Calculated properties

Crystal  Space group  Case  Theory  Remark  Result
Sn₂S₃Se  -  free-standing 2D crystal  DFT-LDA  doubtful: it includes the strain energy of another functional's geometry  ΔHf -0.44 eV atom⁻¹
In₂AlNP₂  #156  (11-20)-oriented surface, 3.8-Å-thick slab  RPBE  -  computed Eg 1.89 eV
PtCoO2  R-3m  (11-20) surface, 7.1 Å film  r2SCAN+rVV10  -  density of electronic states g(E) within roughly 0.2 eV on either side of the Fermi level 0.401 states/eV per atom
CsRbSnCl₆  #216  -  MACE-MPA-0 (machine-learned potential)  -  average volume per atom 33.2 Å³ per atom